When ScHfCu2 in Fm-3m is calculated with r2SCAN meta-GGA, the elastic shear modulus is 45 GPa and the elastic modulus (E) is 120 GPa.
We ran Boltzmann equation in r2SCAN on TlAg2RhO4 in P-31m (temperature: 300, grain: 50) and found that its average lattice thermal conductivity at 300 K from the Boltzmann transport equation with r2SCAN is 5.43 W/(m·K), its r2SCAN BTE phonon thermal conductivity κph in the direction of poorest heat conduction at 300 K is 4.24 W/(m·K), its ratio of κL in the most conductive direction to that in the least conductive at 300 K (Boltzmann transport, r²SCAN) is 1.42, its r2SCAN BTE mode-averaged phonon linewidth normalized by frequency at 300 K is 2.29 %, its coherence fraction κC/(κP + κC) at 300 K from r2SCAN BTE calculations is 4.61 % and its mean phonon thermal conductivity κph at 300 K and 50 nm grain size calculated with the r2SCAN functional is 3 W/(m·K).
When Li5Ga2Al2 in P-3m1 is calculated with DFT (PBEsol), the compression modulus is 43 GPa.
We ran HSE06 hybrid DFT on ZnGa2GeAs4 in I-42m and found that its theoretical band gap Eg is 1.17 eV.
When CaLa3Rh4O14 in R-3m, #166 is calculated with r2SCAN meta-GGA, the E_f is -2.12 eV atom⁻¹.
When LiYFeH6 in F-43m, #216 is calculated with r2SCAN meta-GGA, the calculated density is 3.61 g cm⁻³, the formation energy with respect to competing phases is -84 meV per atom and the cohesive energy per atom is 3.25 eV atom⁻¹.
When CsKAs in P6_3/mmc, #194 is calculated with r2SCAN+rVV10, the theoretical band gap Eg is 0.36 eV.
We ran DFT (PBEsol) on Bi4Ta6Nb12O13 in P4/mmm, #123 and found that its E_f is -1.51 eV atom⁻¹.
When Ta2WC3 in P6_3/mmc, #194 is calculated with r2SCAN meta-GGA, the compression modulus is 355 GPa.
When LiZrPdIn in F-43m, #216 (wavelength: 850, thickness: 800, diameter: 10, bias: 2.8, gap: HSE06, bands: hse06) is calculated with HSE06, with r2SCAN's spin-orbit correction, the theoretical band gap energy Eg of the photodiode material is 0.83 eV.
When Li2AuTaTe4 in Pma2, #28 is calculated with r2SCAN meta-GGA, the highest principal lattice thermal conductivity (LTC) at 300 K from an r2SCAN phonon BTE calculation is 1.13 W/(m·K).
We ran r2SCAN meta-GGA on BiHgZnBF4 in C2, #5 and found that its net magnetic moment μ is 0.00 μB per atom.